DFT results

With HSE06, we obtain for orthorhombic LiB₆C (Immm) a calculated electronic band gap of 3.49 eV.
With a learned potential, on a structure that the potential relaxed and DFT didn't, we obtain for monoclinic Au₉Ti₂₄N₁₆ (C2/m) a V_MLIP (MLIP-relaxed geometry, not DFT-relaxed) of 12.07 Å^3/atom, an energy of formation ΔE_f from a machine-learned interatomic potential at the geometry optimized with that potential rather than DFT of -1.316 eV per atom and a MLP-predicted formation energy with respect to competing phases for a structure relaxed by the MLP only, without DFT of 42 meV atom⁻¹.
With r2SCAN+rVV10, we obtain for monoclinic Tl₄In₃AlS₈ (Cc) a theoretical density of 5.60 g/cm³.
Calculations on tetragonal ZrIr₂Pt (P4/mmm) with r2SCAN yield a net magnetization of 0.00 μB per atom.
With r2SCAN+rVV10, we obtain for cubic Ac₃SnC (Pm3̄m) an enthalpy of formation of -0.41 eV per atom.
Calculations on rhombohedral Ba₂N (R3m) with r2SCAN+rVV10 yield a barrier height for layer gliding of 0.11 meV/Å² and an interlayer sliding barrier (at the harder gap if there are two) of 0.11 meV/Å².
With r2SCAN, we obtain for AgW4N6 (Pmm2) a shear modulus μ of 65 GPa and an elastic modulus (E) of 176 GPa.
With r2SCAN (on a learned potential's structures, which DFT didn't relax again where its forces were small, with any size correction from that potential's own relaxations), we obtain for 3C-SiC (F4̄3m) a copper interstitial migration energy along the most favorable pathway of 1.66 eV.
Calculations on monoclinic Ca₈(OH)₁₄Te·H₂O (Cm) with r2SCAN+rVV10 yield an enthalpy of formation of -1.93 eV per atom.
With r2SCAN+rVV10, we obtain for the (210) facet of orthorhombic Li₃SbTe₃ (Pna2₁) (remark: a learned potential puts a cut that couldn't be used 0.07 J/m² lower) an ionization energy (IE) calculated with a semilocal XC functional of 5.16 eV and an electron affinity (semilocal DFT) of 3.48 eV.
Calculations on orthorhombic KInO₂ (Pbca) with r2SCAN yield an enthalpy of formation of -1.71 eV per atom.
Calculations on triclinic HfZr₃Sn₄O₁₂ (P1) with r2SCAN yield an atomic volume of 14.2 Å^3/atom.
Calculations on the (001) surface of TiNiRh2 (Cmcm) with r2SCAN yield a vacuum work function of 4.67 eV.
With r2SCAN, we obtain for orthorhombic Y₃Zr₂Sn₂Bi (Cmcm) an atomic volume of 26.1 Å^3/atom.
With r2SCAN+rVV10, we obtain for tetragonal ZrPt₂Sn₃ (P4̄m2) an atomic volume of 21.9 Å^3/atom.
Calculations on the (001) facet of monoclinic Ba₂PdSn (P2₁/m) with r2SCAN yield a vacuum work function of 1.72 eV.